Computed values

At the rev-vdW-DF2 level, the reaction CH3CH* + O* → CH3C* + OH* on the Ru(10-15) surface (remark: not checked against measurements) shows an energy of reaction with all species adsorbed separately of -0.18 eV.
According to r2SCAN+rVV10//rev-vdW-DF2, the reaction CH2OH* → CHOH* + H* on Mo(110) (remark: not checked against measurements) has an energy of reaction with all species adsorbed separately of -0.25 eV.